First-principles data

- Co2 Hf3 Ni2 Si5 (space group Pmm2, orthorhombic), neutral vacant Hf site (Va_{Hf}) (site 2 of 2), simulation box of 24 atoms: GGA-PBEsol density of states within about 0.4 eV of the Fermi energy 0.580 states/eV per atom, spin polarization P close to the Fermi level -0.63 %, total magnetic moment per cell 1.47 μ_B, highest spin moment of any atom 0.681 μ_B
- Hf3 Ir12 V1 (space group P4/mmm, tetragonal), Pd dopant on an Ir site (Pd_{Ir}) (site 2 of 5), on 1 of 24 sublattice sites: r²SCAN+SOC density of states within about 0.4 eV of the Fermi energy 0.602 states/eV per atom
- Ga2 Sb1 Zr5 (space group Fmmm, orthorhombic), neutral antisite Zr on the Ga sublattice (Zr_{Ga}), simulation box of 32 atoms: vdW-DF2 density of states within about 0.4 eV of the Fermi energy 0.980 states/eV per atom
- Mo1 Pd4 (space group R-3m, rhombohedral), neutral vacant Mo site (Va_{Mo}), simulation box of 35 atoms: GGA-PBEsol density of states within about 0.4 eV of the Fermi energy 1.116 states/eV per atom
- Ni9 Sb1 Ti2 (space group P4/mmm, tetragonal), Pb dopant on a Sb site (Pb_{Sb}), on 1 of 4 sublattice sites: rev-vdW-DF2 density of states within about 0.4 eV of the Fermi energy 0.464 states/eV per atom
- C7 Ta4 Zr3 (space group C2/m, monoclinic), Sc dopant on a Zr site (Sc_{Zr}) (site 1 of 2), on 1 of 9 sublattice sites: optB88-vdW density of states within about 0.4 eV of the Fermi energy 0.262 states/eV per atom
- Al1 Pd2 Sr1 (space group R-3m, rhombohedral), Ca dopant on a Sr site (Ca_{Sr}), on 1 of 8 sublattice sites: r²SCAN density of states within about 0.4 eV of the Fermi energy 0.415 states/eV per atom
- Ge1 Mn1 Sc1 (space group P4/nmm, tetragonal): HSE density of states within about 0.4 eV of the Fermi energy 0.363 states/eV per atom, spin polarization P close to the Fermi level -39.06 %, highest spin moment of any atom 3.836 μ_B